Simulation summary

formula & system & method & remark & isotropic ¹⁷⁷Hf hyperfine coupling a [MHz] & axial ¹⁷⁷Hf hyperfine coupling b (A∥ = a + 2b) [MHz] \\
\hline
baddeleyite-type hafnia & Hf monovacancy, charge +1, spin 1/2, about C1 symmetry, nucleus: Hf with 7 O at 2.04 to 2.22 Å, 2.22 Å from the atom with the most spin & PBEsol on HSE06 geometries & a lower, rearranged state exists; the state is in doubt; the isotropic part lacks core polarization & -9.46 & -0.46 \\